{"formula": "P63/mmc Pt2B(0001) on P-3m1 SnSe2(0001)", "xc": "r2SCAN+rVV10", "remark": "this method failed a lab check: work of separation", "work of separation per unit area [J/m^2]": 1.62}
{"formula": "palladium (111)–monoclinic tungsten trioxide-structured tungsten trioxide (−101) interface", "xc": "r2SCAN+rVV10", "interfacial distance [Å]": 1.80}
{"formula": "KPrO2 (0001) grown on bismuth telluride (0001)", "xc": "r2SCAN+rVV10", "work of separation per unit area [J/m^2]": 0.264, "shortest film–substrate distance [Å]": 3.57, "interface dipole [eV]": -2.16}
{"formula": "xenon tetrafluoride (11-1) grown on zirconium silicate (110)", "xc": "r2SCAN+rVV10", "work of separation per unit area [J/m^2]": 0.990, "shortest film–substrate distance [Å]": 1.97, "interface dipole [eV]": -0.244}
{"formula": "zirconium pentatelluride (021) grown on Li2AgSb (110)", "xc": "r2SCAN+rVV10", "remark": "this method failed a lab check: work of separation", "work of separation per unit area [J/m^2]": 0.659}
{"formula": "hexagonal TiZnO3", "xc": "r2SCAN", "r²SCAN adhesion energy per unit area on silver (111) [J/m^2]": 0.69, "γ_int with Ag(111) (r2SCAN) [J/m^2]": 0.95, "ratio of work of adhesion to work of cohesion for the interface with Ag(111) (DFT-r2SCAN)": 0.38}
{"formula": "Co2MnSn (100) on top of aluminum arsenide (100), lattice match 2", "xc": "r2SCAN+rVV10 with HSE06 band edges", "remark": "this method failed a lab check: a barrier's change between two metals on one substrate", "n-type SBH [eV]": 0.0594, "p-type SBH [eV]": 1.92}
{"formula": "Al0.9La0.1O1.5 on gallium nitride", "xc": "r2SCAN with hybrid band edges", "remark": "a learned potential made the glass", "valence band discontinuity (barrier for holes) [eV]": 1.34}
{"formula": "hexagonal carbon (0001) grown on rhombohedral gallium oxide (0001)", "xc": "r2SCAN+rVV10", "remark": "this method failed a lab check: work of separation", "work of separation per unit area [J/m^2]": 0.483}
{"formula": "titanium trialuminide (001) on top of InSbS3 (001), lattice match 2", "xc": "r2SCAN+rVV10 with HSE06 band edges", "remark": "this method failed a lab check: a barrier's change between two metals on one substrate", "n-type SBH [eV]": 0.172, "p-type SBH [eV]": 1.98}
{"formula": "zinc silicon arsenide (101) grown on barium stannate (110), lattice match 2", "xc": "r2SCAN+rVV10", "work of separation per unit area [J/m^2]": 1.02, "shortest film–substrate distance [Å]": 1.69, "interface dipole [eV]": 0.653}
{"formula": "manganese dioxide (110)/zinc selenide (110) interface", "xc": "r2SCAN+rVV10 with HSE06 band edges", "valence-band edge of MnO2 above that of ZnSe [eV]": -1.19, "conduction-band edge of MnO2 above that of ZnSe [eV]": -1.76}